Calculated properties

compound  case  method  remark  result
non-crystalline In–Ga–Zn oxide with [In]:[Ga]:[Zn] = 1:3:2  Zn atom (bonded to 4 O at 1.87 to 2.10 Å), non-defective cell, melt-quench realization 6  HSE06 on r2SCAN geometries  such values missed their lab check; a learned potential made the glass  zinc-67 quadrupolar coupling C_Q -27.3 MHz
amorphous Ga-Zn-O with Ga:Zn = 1:5  Zn atom (bonded to 4 O; 3.84 Å from the defect) at interstitial H (charge -1; as a hydroxyl; nearest metals Zn at 2.5 Å, Zn at 2.5 Å, Zn at 2.6 Å, Zn at 2.6 Å and Zn at 2.9 Å)  r²SCAN  such values missed their lab check; a learned potential made the glass; it may ionize in a larger cell; metals trap two of the electrons, and in HSE06 such forms are almost never as stable as charge +1; includes a lasting rearrangement of the glass; the sign means little, as η is near 1  zinc-67 quadrupolar coupling C_Q -16.6 MHz; EFG asymmetry parameter η 0.91
amorphous In-Zn-O with In:Zn = 1:2  Zn atom (bonded to 4 O; 3.35 Å from the defect) at an O vacancy (charge +2; the missing O was bonded to 1 In and 3 Zn; nearest metals Zn at 2.0 Å, Zn at 2.1 Å, Zn at 2.5 Å, In at 2.8 Å and In at 2.9 Å)  HSE06 on r2SCAN geometries  such values missed their lab check; a learned potential made the glass; includes a lasting rearrangement of the glass  zinc-67 quadrupolar coupling C_Q 12.9 MHz
non-crystalline In–Ga–Zn oxide with [In]:[Ga]:[Zn] = 2:1:2  Zn atom (bonded to 4 O; 3.38 Å from the defect) at an O vacancy (charge +2; the missing O was bonded to 2 In and 1 Ga; nearest metals Ga at 2.0 Å, In at 2.4 Å, In at 2.4 Å, Zn at 3.1 Å and Ga at 3.3 Å)  LAK on r2SCAN geometries  such values missed their lab check; a learned potential made the glass  zinc-67 quadrupolar coupling C_Q -22.7 MHz
amorphous In-Zn oxide (In:Zn = 5:1)  Zn atom (bonded to 4 O at 1.90 to 2.07 Å), defect-free, quenched sample 3  HSE06 on r2SCAN geometries  such values missed their lab check; a learned potential made the glass; the sign means little, as η is near 1  zinc-67 quadrupolar coupling C_Q -19.1 MHz
non-crystalline In–Ga–Zn oxide with [In]:[Ga]:[Zn] = 3:2:1  Zn atom (bonded to 5 O; 3.95 Å from the defect) at an O vacancy with one H 6.8 Å away (charge +1; as H on metal; the missing O was bonded to 2 In, 1 Ga and 1 Zn; the metals nearest to the vacant site are Zn at 1.9 Å, In at 1.9 Å, Ga at 2.3 Å, In at 2.5 Å and In at 3.4 Å)  r²SCAN  such values missed their lab check; a learned potential made the glass; includes a lasting rearrangement of the glass  zinc-67 quadrupolar coupling C_Q -24.7 MHz; EFG asymmetry parameter η 0.29
amorphous In-Zn oxide (In:Zn = 1:3)  Zn atom (bonded to 5 O; 3.37 Å from the defect) at interstitial H (charge -1; as H on metal; nearest metals Zn at 1.6 Å, Zn at 1.7 Å, Zn at 2.0 Å, Zn at 2.6 Å and Zn at 3.4 Å)  LAK on r2SCAN geometries  such values missed their lab check; a learned potential made the glass; usually not the lowest form at this charge  zinc-67 quadrupolar coupling C_Q 16.2 MHz
amorphous InGaZnO4  Zn atom (bonded to 4 O and 1 H; to 4 O without the defect; 2.00 Å from the defect) at an O vacancy with one H 2.2 Å away (charge -1; as H on metal; the missing O was bonded to 1 Ga and 2 Zn; the metals nearest to the vacant site are Zn at 1.6 Å, Ga at 1.7 Å, Zn at 1.7 Å, Zn at 2.7 Å and Zn at 3.3 Å)  LAK on r2SCAN geometries  such values missed their lab check; a learned potential made the glass; it may ionize in a larger cell; metals trap two of the electrons, and in HSE06 such forms are almost never as stable as charge +1  zinc-67 quadrupolar coupling C_Q -24.8 MHz
amorphous Ga-Zn-O with Ga:Zn = 1:1  Zn atom (bonded to 4 O at 1.94 to 2.01 Å), non-defective cell, melt-quench realization 7  r²SCAN  such values missed their lab check; a learned potential made the glass  zinc-67 quadrupolar coupling C_Q 11.2 MHz; EFG asymmetry parameter η 0.39
amorphous In-Zn oxide (In:Zn = 1:5)  Zn atom (bonded to 4 O; 2.72 Å from the defect) at an O vacancy holding two H (charge 0; as two H on metals; the missing O was bonded to 2 In and 2 Zn; nearest metals Zn at 1.9 Å, In at 2.2 Å, In at 2.5 Å, Zn at 2.7 Å and Zn at 3.6 Å)  r²SCAN  such values missed their lab check; a learned potential made the glass  zinc-67 quadrupolar coupling C_Q -19.7 MHz; EFG asymmetry parameter η 0.84
amorphous In-Zn-O with In:Zn = 1:1  Zn atom (bonded to 5 O; to 4 O without the defect; 2.43 Å from the defect) at interstitial H (charge -1; as a hydroxyl; nearest metals Zn at 2.4 Å, Zn at 2.5 Å, Zn at 2.8 Å, Zn at 2.8 Å and Zn at 2.8 Å)  LAK on r2SCAN geometries  such values missed their lab check; a learned potential made the glass; it may ionize in a larger cell; metals trap two of the electrons, and in HSE06 such forms are almost never as stable as charge +1  zinc-67 quadrupolar coupling C_Q -5.6 MHz
amorphous Ga-Zn-O with Ga:Zn = 1:2  Zn atom (bonded to 4 O; 2.61 Å from the defect) at an O vacancy (charge +2; the missing O was bonded to 1 Ga and 2 Zn; nearest metals Ga at 1.9 Å, Zn at 2.6 Å, Zn at 3.0 Å, Ga at 3.0 Å and Zn at 3.6 Å)  r²SCAN  such values missed their lab check; a learned potential made the glass  zinc-67 quadrupolar coupling C_Q -35.0 MHz; EFG asymmetry parameter η 0.60